DFT results

When an O atom (bonded to 4 In; 3.18 Å from the defect) at an O vacancy holding one H (charge -1; as H on metal; the missing O was bonded to 1 In and 2 Zn; nearest metals Zn at 1.9 Å, In at 2.2 Å, Zn at 2.4 Å, Ga at 3.0 Å and Zn at 3.5 Å) in amorphous InGaZnO4 is calculated with r²SCAN (remark: such values missed their lab check; a learned potential made the glass; metals trap two of the electrons, and in HSE06 such forms are almost never as stable as charge +1), the oxygen-17 quadrupolar coupling C_Q is 3.98 MHz and the asymmetry parameter η of the electric field gradient tensor is 0.38.